First-principles data

Crystal, Space group, Functional, ΔHf [eV atom⁻¹]
K2CaNpF8, "I-4m2, tetragonal", r²SCAN, -3.78
BaAu3Sb, "Cmcm, orthorhombic", r²SCAN+rVV10, -0.59
Sc2RhGa2, "P4/mbm, tetragonal", r²SCAN, -0.78
Mg3Au4Zn2, "C2/m, monoclinic", r²SCAN, -0.41
MgNi2B2, "I4/mmm, tetragonal", r²SCAN, -0.26
TlCuHgCl5, "C2/c, monoclinic", r²SCAN+U+rVV10, -0.80
CaY2Ni4In2, C2/m, r²SCAN, -0.38
AmPd2, "Fd-3m, cubic", r²SCAN, -0.71